First-principles data

When Na2TlSbCl6 (R3) is calculated with HSE, the calculated band-gap energy is 4.07 eV.
We ran r²SCAN+U on FrZnNiF6 (#74) and found that its distance to the convex hull is 1 meV/atom, its crystal density is 5.65 g/cc and its formation energy E_f calculated with spin–orbit coupling (SOC) is -2.445 eV/atom.
We ran r²SCAN on SrNi4Sb12 (Im-3) and found that its plasma energy ħω_p is 3.66 eV, its rms Fermi velocity ⟨v_F²⟩^(1/2) is 4.13 ×10⁵ m/s and its ρλ is 16.8 ×10⁻¹⁶ Ω m².
When Sc3GaO (#194) is calculated with r²SCAN, the real part of the dielectric function at 633 nm is 1.3 and the Im(ε) at 633 nm is 13.